Simulation summary

| crystal | space group | case | theory | remark | In 3d binding energy shift with respect to the corresponding site in the pristine bulk [eV] | In 3d XPS chemical shift vs. the mean of all indium sites in the defect-free crystal [eV] |
|---|---|---|---|---|---|---|
| monoclinic IGZO | P2/m, No. 10 | W_{In}-Va_{In} pair, Ga and Zn ordered in rows, charge 0, on the In site with 6 O at 2.15 to 2.21 Å and the In site with 6 O at 2.17 to 2.23 Å, atom: In with 6 O at 2.06 to 2.43 Å, 3.3 Å from the defect | HSE06 ΔSCF on r2SCAN geometries | such values missed their lab check, which had only other elements | 0.43 | 0.45 |